First-principles data

r²SCAN predicts that Ti3C2As (P63/mmc) has a heat of formation of -1.06 eV atom⁻¹.

RPA@r²SCAN predicts that Be₂Zr intermetallic (P6/mmm) has a heat of formation of -0.20 eV atom⁻¹.

HSE06 gives BaCu₃ intermetallic (R3̄m) a heat of formation of -0.04 eV atom⁻¹.

SevenNet-0 (machine-learned potential) predicts that Li₃PSe₄ (I4̄2m) has a heat of formation of -0.77 eV atom⁻¹.

HSE06 predicts that Ba₂GaSbO₆ (Fm3̄m) has a heat of formation of -2.23 eV atom⁻¹.

TM predicts that the niobium vanadium sulfide Nb₂VS₃ (R32) has a heat of formation of -1.03 eV atom⁻¹.

r²SCAN gives ScTi4Cu (P4/mmm) a heat of formation of -0.01 eV atom⁻¹.

PBEsol predicts that MgPd2Ga (P63/mmc) has a heat of formation of -0.64 eV atom⁻¹.

PBEsol predicts that W₂Nb₄C₅Si (P3m1) has a heat of formation of -0.23 eV atom⁻¹.

HSE06 gives Ga₂BNP₂ (Cm) a heat of formation of -0.35 eV atom⁻¹.

PET-OMat-S (machine-learned potential) gives chalcopyrite ZnSnN₂ a heat of formation of -0.02 eV atom⁻¹.

MACE-MPA-0 (machine-learned potential) predicts that Ta7NbPt2 (Amm2) has a heat of formation of -0.25 eV atom⁻¹.